First-principles data

[r2SCAN+rVV10] tetragonal niobium germanide Nb5Ge3 (space group I4/mcm, tetragonal): formation energy = -0.6 eV per atom
[r2SCAN+rVV10] monoclinic FeK2Ge3Se8 (space group P2_1, monoclinic): formation energy = -0.6 eV per atom